Calculated properties

According to GGA-PBEsol, MgTl$_2$SiTeSe$_3$ (Cm, monoclinic) has an orientationally averaged effective hole mass (harmonic average) of 0.398 m_0 and a median optical transition energy of 3.816 eV.
At the GGA-PBEsol level, CsBaHgBi (F-43m, cubic) shows an orientationally averaged effective hole mass (harmonic average) of 0.332 m_0, a Hill-averaged shear modulus G$_H$ of 11.39 GPa, an aggregate Young's modulus Y (VRH) of 29.06 GPa, an elastic stiffness constant C$_{11}$ of 32.33 GPa and an elastic stiffness constant C$_{12}$ of 16.20 GPa.
At the r²SCAN level, Sr2LaInTe4 (P2/m) (remark: doubtful: the gap is so narrow that the bands may be inverted) shows an orientationally averaged effective hole mass (harmonic average) of 0.442 m_0.
According to r²SCAN, MgSc$_2$SiS$_6$ (R-3, rhombohedral) has an orientationally averaged effective hole mass (harmonic average) of 0.463 m_0, a Hill-averaged shear modulus G$_H$ of 35.93 GPa, an aggregate Young's modulus Y (VRH) of 92.12 GPa, an elastic stiffness constant C$_{11}$ of 117.2 GPa and an elastic stiffness constant C$_{12}$ of 43.63 GPa.
According to GGA-PBEsol, rhombohedral Lu$_6$MoO$_{12}$ (remark: doubtful) has an orientationally averaged effective hole mass (harmonic average) of 2.011 m_0.
At the mTASK level, post-aragonite SrCO$_3$ (remark: doubtful) shows an orientationally averaged effective hole mass (harmonic average) of 1.802 m_0.
At the GGA-PBEsol level, Cd$_3$P$_2$O$_8$ (P-1, triclinic) shows an orientationally averaged effective hole mass (harmonic average) of 1.556 m_0, a Hill-averaged shear modulus G$_H$ of 22.03 GPa, an aggregate Young's modulus Y (VRH) of 59.73 GPa, a Poisson's ratio ν$_H$ in the Hill approximation of 0.356 and a polycrystalline P-wave velocity of 4.394 km s⁻¹.
According to DFT-LDA, ordered W$_{0.75}$Mo$_{0.25}$S$_2$ (Imm2, orthorhombic) (-2% (010) biaxial strain) has an orientationally averaged effective hole mass (harmonic average) of 0.787 m_0.